Calculated properties

formula & space group & theory & signed inversion gap at the HSE06 level (positive if normal, negative if inverted) [eV] & SOC-included electronic gap at the HSE06 level [eV] & topological gap (HSE06) [eV] \\
\hline
ZrAl$_{4}$C$_{4}$ & P$\bar{3}$m1, no. 164 & HSE06 with spin-orbit coupling & 0.48 & 0.00 & 0.00 \\
Sb$_{2}$S & P$\bar{3}$m1, no. 164 & HSE06 with spin-orbit coupling & -1.23 & 0.00 & 0.00 \\
PbBiS$_{2}$F & P4/nmm, no. 129 & HSE06 with spin-orbit coupling & 3.49 & 0.82 & 0.00 \\
BaSrO2 & R-3m & HSE06 with spin-orbit coupling & 3.93 & 3.93 & 0.00 \\